Simulation summary

Ba3Ga5 [P63/mmc] / r²SCAN / bare conduction-electron plasma energy E_p 2.68 eV / lowest principal unscreened plasma frequency 2.43 eV / lowest plasmon energy 10.52 eV / solar absorptance α_s (opaque) 47 % / light transmittance τ_v of a 10 nm layer 21 % / width of the energy range where the principal components of Re ε differ in sign 0.00 eV
intermetallic ThRu [Cmcm, no. 63] / r²SCAN / bare conduction-electron plasma energy E_p 4.27 eV / lowest principal unscreened plasma frequency 2.63 eV / lowest plasmon energy 13.24 eV / solar absorptance α_s (opaque) 38 % / light transmittance τ_v of a 10 nm layer 16 % / width of the energy range where the principal components of Re ε differ in sign 0.00 eV